Calculated properties

- O1 Sb2 Sc4 (I4/mmm): r2SCAN meta-GGA unscreened Drude ħω_p 2.65 eV, smallest principal Drude plasma energy ħω_p 1.95 eV, lowest-energy plasmon 15.80 eV, solar-weighted absorptance of an optically thick sample 55 %, daylight transmission at 10 nm thickness 51 %, spectral width of the hyperbolic regime 0.00 eV
- TlCuPaS4 (P21/m): r2SCAN meta-GGA unscreened Drude ħω_p 2.50 eV, smallest principal Drude plasma energy ħω_p 0.06 eV, lowest-energy plasmon 13.66 eV, interband threshold energy Eib 0.73 eV, solar-weighted absorptance of an optically thick sample 64 %, daylight transmission at 10 nm thickness 41 %
- Ni1 Sr1 Zn2 (R-3m): r2SCAN meta-GGA unscreened Drude ħω_p 5.25 eV, smallest principal Drude plasma energy ħω_p 2.51 eV, lowest-energy plasmon 10.96 eV, −ε′/ε″ (633 nm) 0.37, solar-weighted absorptance of an optically thick sample 36 %, daylight transmission at 10 nm thickness 36 %
- As1 Nb4 Ni1 (P4/mcc): r2SCAN meta-GGA unscreened Drude ħω_p 2.53 eV, smallest principal Drude plasma energy ħω_p 2.01 eV, lowest-energy plasmon 20.04 eV, solar-weighted absorptance of an optically thick sample 39 %, daylight transmission at 10 nm thickness 15 %, spectral width of the hyperbolic regime 0.00 eV
- Al4 Au3 Ga1 Sr2 (P-4m2): r2SCAN meta-GGA unscreened Drude ħω_p 5.18 eV, smallest principal Drude plasma energy ħω_p 3.45 eV, lowest-energy plasmon 12.38 eV, −ε′/ε″ (633 nm) 0.85, solar-weighted absorptance of an optically thick sample 33 %, daylight transmission at 10 nm thickness 31 %
- I1 Ni1 Th1 (C2/m): r2SCAN+rVV10 unscreened Drude ħω_p 1.74 eV, smallest principal Drude plasma energy ħω_p 0.27 eV, lowest-energy plasmon 14.91 eV, solar-weighted absorptance of an optically thick sample 64 %, daylight transmission at 10 nm thickness 46 %, spectral width of the hyperbolic regime 0.00 eV
- Hf1 Pd4 Ti1 (C2/m): r2SCAN meta-GGA unscreened Drude ħω_p 4.41 eV, smallest principal Drude plasma energy ħω_p 3.77 eV, lowest-energy plasmon 10.86 eV, solar-weighted absorptance of an optically thick sample 49 %, daylight transmission at 10 nm thickness 27 %, spectral width of the hyperbolic regime 0.00 eV
- N1 Ni1 Si1 Sr1 (P4/nmm): r2SCAN meta-GGA unscreened Drude ħω_p 3.00 eV, smallest principal Drude plasma energy ħω_p 1.86 eV, lowest-energy plasmon 15.01 eV, solar-weighted absorptance of an optically thick sample 60 %, daylight transmission at 10 nm thickness 49 %, spectral width of the hyperbolic regime 0.00 eV